{"compound": "SnCo₂Mn", "space_group": "Fm-3m", "observed": "ordered moment 3.6 μB (L2_1, for Mn)", "method": "r2SCAN", "density of states N(E) averaged over approximately E_F ± 0.4 eV [states/eV per atom]": 0.545, "spin polarization around the Fermi energy [%]": 1.04, "max. atomic spin moment m_s [μ_B]": 3.460}